First-principles data

AlIn$_{2}$Sb$_{3}$ in Imm2; optPBE-vdW; density of states within about 0.4 eV of the Fermi level 0.366 states/eV per atom
Ga$_{6}$AlN$_{2}$As$_{5}$ in Cm; r²SCAN; volume 18.9 Å³/atom
AcRuCoO$_{6}$ in P-31c; r²SCAN; density 6.804 g/cm³; mean distance to the nearest neighbour 1.952 Å; lattice constant a 5.065 Å; lattice constant c 10.61 Å
TiSi2-type RuAl$_{2}$, +1% biaxial strain in the (001) plane; r²SCAN; volume 14.0 Å³/atom
Ti$_{6}$SiC$_{2}$ in P-6; MS-B86bl; volume 13.0 Å³/atom
TaTiNb$_{4}$Ge$_{4}$ in P4/m; GGA-PBEsol; density of states within about 0.2 eV of the Fermi level 0.559 states/eV per atom
Ce$_{4}$Pt$_{3}$GeIn$_{2}$ in Amm2; PET-OMat-S (machine-learned potential); shear modulus (Hill average) 33.32 GPa; Young's modulus (Hill average) 88.40 GPa; Poisson's ratio (Hill average) 0.326; longitudinal speed of sound in a polycrystal 3.561 km/s; transverse speed of sound in a polycrystal 1.808 km/s; elastic Debye temperature 210.4 K
Nb$_{3}$MoAl$_{4}$ in Pmm2; SevenNet-0 (machine-learned potential); energy relative to the I4mm order 0.926 meV/atom
VTaSiC$_{3}$ in P3m1; r²SCAN; energy of formation -0.04 eV/atom
RuTeCl in P-1, P-1 order with 54% unlike pairs; N12 (remark: doubtful: it includes the strain energy of another functional's geometry); energy of formation -0.23 eV/atom
ZrPtAl in P-62m, -1% uniaxial strain along [1-100]; HSE12s+SOC (remark: doubtful: the average over energy may be far from the value at the Fermi level itself, and can even change the other way); density of states within about 0.2 eV of the Fermi level 0.535 states/eV per atom
TiAlTa$_{2}$O$_{8}$ in P2; MACE-MPA-0 (machine-learned potential); volume 10.8 Å³/atom
K$_{2}$VCl$_{5}$Br in I4mm; r²SCAN; density of states within about 0.2 eV of the Fermi level 0.511 states/eV per atom; spin polarisation near the Fermi level 100 %; largest spin moment on one atom 1.106 μB
Mg$_{2}$Ni$_{2}$Al in Immm, +2.25% shear strain between [001] and [100]; GGA-PBEsol; density of states within about 0.2 eV of the Fermi level 0.443 states/eV per atom; energy relative to the unstrained cell 1.175 meV/atom; shear stress 1.093 GPa
ordered CdS$_{0.5}$Se$_{0.5}$ in P3m1; r²SCAN; hole mass (harmonic mean over directions) 0.343 m_e
TaPtS$_{4}$ in P2/m, at 2 GPa; r2SCAN+D3(BJ); density of states within about 0.2 eV of the Fermi level 0.534 states/eV per atom
Cu$_{4}$CoSn$_{2}$S$_{7}$ in C2; GGA-PBEsol (remark: not the ground state); net moment 0.21 μB/atom
CdIn$_{2}$GeSb$_{4}$ in I-42m; GGA-PBEsol; energy of formation -0.01 eV/atom
ZrNbGaC in P3m1; GGA-PBEsol; energy of formation -0.72 eV/atom
Ba$_{2}$Lu$_{2}$O$_{5}$ in Ima2; GGA-PBEsol; mean electron mass 0.47 m_e
Ta$_{2}$Re in I4/mmm; r²SCAN; calculated band gap 0.00 eV
Sr$_{2}$AgTl in P2$_{1}$/m; PET-OMat-S (machine-learned potential) (remark: doubtful: it relaxed to a cell whose proportions differ from the given one's by over 8%; without LO-TO splitting); top optical phonon 108 cm-1
tetragonal SrSnO$_{3}$, at 6 GPa; GGA-PBEsol; median energy of the optical transitions 8.967 eV
TaNbPd in P4/nmm, -4.5% biaxial strain in the (001) plane; PET-OMat-S (machine-learned potential); volume 16.7 Å³/atom